Simulation summary

Within r²SCAN, La$_2$Au$_5$Ge$_3$ (Ibam, orthorhombic) is found to have a nearest neighbours (Au–Ge) of 2.47 Å and a nearest neighbours (La–Au) of 3.39 Å.